Simulation summary

compound  symmetry  case  method  theoretical band gap [eV]
N5Nb2Ti2V  I4mm, tetragonal  -  LAK  0.00
vacancy-ordered double perovskite Br6K2Pt  -  +3% biaxial strain in the (001) plane  GW (G0W0 from PBE)  2.49